We ran PET-OMAD-S (machine-learned potential) on a Sr2HfO4(010) slab (space group #55) (t_film = 10.3 Å) and found that its E_surf is 1.21 J m-2.
We ran PBE+D3 on an aragonite-type strontium carbonate(001) slab (t_film = 12.7 Å) and found that its E_surf is 0.76 J m-2.
When the (10-10) surface of hcp Al (space group P63/mmc) (7.4 Å film) is calculated with PET-MAD-S 1.6 (machine-learned potential), the E_surf is 0.96 J m-2. Measurements on Al (Fm-3m) find a mean surface energy of 1.14 J/m² (at 23-32% of melting temperature, possibly oxidized surface, void annealing).
When an In2CO(11-20) slab (space group #187) (t_film = 3.9 Å) is calculated with PET-OMAD-S (machine-learned potential), the E_surf is 0.79 J m-2.
We ran PET-OMat-S (machine-learned potential) on an orthorhombic manganese monophosphide(100) slab (t_film = 7.8 Å) and found that its E_surf is 2.29 J m-2.
When the (11-20) surface of alpha-NaFeO2 (space group R-3m) (6.1 Å film) is calculated with DFT (PBE) (remark: not the ground state; doubtful), the E_surf is 0.29 J m-2.
When a M'-yttrium orthotantalate(010) slab (t_film = 5.5 Å) is calculated with DFT (PBE), the E_surf is 0.53 J m-2.
We ran DFT-LDA on the (10-10) surface of breithauptite (NiSb) (space group P63/mmc) (6.8 Å film) and found that its E_surf is 1.17 J m-2.